DFT results

| compound | symmetry | case | functional | remark | net moment [μB/atom] | experimental value |
|---|---|---|---|---|---|---|
| GdSbO4 | P2/c, No. 13 | - | HSE12s | - | 1.17 | - |
| Co5Nb3Ti2 | P4/mmm, No. 123 | at the lattice parameters of Ti2Nb3Ru5 | PBEsol+SOC | - | 0.69 | - |
| CrF5 (chromium(V) fluoride) | C2/m, No. 12 | at the lattice parameters of MoF5 | rev-vdW-DF2 | - | 0.17 | - |
| FeV3 | Pm-3n, No. 223 | at the lattice parameters of V3Rh | r2SCAN meta-GGA | - | 0.12 | - |
| AlTiO3 | Pnma, No. 62 | +4.5% (001) biaxial strain, out-of-plane dimension fixed | WC | - | 0.20 | - |
| Al2CuPt2CoTa2 | P-4m2, No. 115 | - | DFT-LDA | - | 0.12 | - |
| FeSi (iron monosilicide) | P21/c, No. 14 | +1.6% uniaxial deformation along [100] | r2SCAN+rVV10 | - | 0.48 | unstrained FeSi (phase not stated): saturation moment per atom 0.1 μB (5 K, disordered alloy, per Fe atom, magnetisation measurements) |
| OsF6 | P-31m | - | DFT-LDA | - | 0.29 | - |
| AuCoBa2 | R3m, No. 160 | - | DFT-LDA | - | 0.26 | - |
| Au3CoTi4 | P4/mmm, No. 123 | - | v2-sregTM | doubtful | 0.45 | - |
| Fe5Si | P-62m, No. 189 | +1% (0001) biaxial strain, out-of-plane dimension fixed | r2SCAN meta-GGA | - | 2.19 | - |
| Ni3PtFe2Cr2 | I4mm, No. 107 | - | r2SCAN meta-GGA | doubtful: it relaxed to a cell whose proportions differ from the given one's by over 8% | 1.65 | - |
| RbCuMnTe2 | I-4m2 | - | SCAN+rVV10 | - | 1.00 | - |
| AuCu3-type uranium trialuminide | - | +0.75% uniaxial deformation along [001] | DFT (PBEsol) | not the ground state | 0.56 | - |
| ordered V2NbMo0.5W0.5S8 | Amm2, No. 38 | - | r2SCAN+rVV10 | - | 0.17 | - |
| CoFe3Si4 | R3, No. 146 | - | vdW-DF-cx | - | 0.20 | - |
| Fe5Pt4 | I4/mmm | spins alternating (001) planes | r2SCAN meta-GGA | - | 0.00 | - |
| VHfS3Te | P3m1, No. 156 | +1.5% isotropic strain within the (0001) plane | rev-vdW-DF2 | - | 0.19 | - |
| VRhPd6 | P4/mmm | - | MS-PBEl | - | 0.00 | - |
| CdCl2-type CoCl2 | R-3m | - | M08-SO | - | 1.00 | - |
| Fe5Ge2Si | Fmmm | - | HSE06 hybrid DFT | not the ground state | 0.00 | - |
| Ni3Fe2Co2 | Cm, No. 8 | - | BEEF-vdW | - | 1.48 | - |
| Mn2S3 | R-3c | at 3 GPa | DFT (PBEsol) | - | 0.00 | - |
| Heusler InPd2Mn | - | +3% isotropic strain within the (001) plane | LDA (VWN) | - | 1.03 | - |
| NiPt2Co2 | Imm2, No. 44 | -2.25% isotropic strain within the (001) plane | r2SCAN meta-GGA | - | 1.06 | - |
| H2VO3 | C2/c, No. 15 | AFM stacking of FM (001) layers | r2SCAN+D3(BJ) | - | 0.00 | - |
| BaYMn4P4 | P4/mmm | at 6 GPa | HSE06 hybrid DFT | - | 1.58 | - |
| CrInO2 | C2/m, No. 12 | -0.75% isotropic strain within the (010) plane | r2SCAN meta-GGA | - | 0.00 | - |
| MnCu4Te4 | I-42m, No. 121 | - | r2SCAN meta-GGA | - | 0.41 | - |
| Mn2CuIO6 | R3, No. 146 | - | r2SCAN meta-GGA | - | 0.80 | - |
| Co2Cu5Ni5 | C2/m | +1.5% biaxial strain in the (001) plane | HSE06 hybrid DFT | - | 0.66 | - |
| MnFeCd | Pnma | - | HSE06 hybrid DFT | - | 2.44 | - |